Simulation summary

CeZrPd2Sb2 in P-3m1
functional: hybrid DFT (HSE06)
remark: not the ground state
density of states within about 0.2 eV of the Fermi energy: 0.359 states/eV per atom
spin polarisation of the electronic states near the Fermi level: -5.51 %
maximum local spin moment: 1.012 Bohr magnetons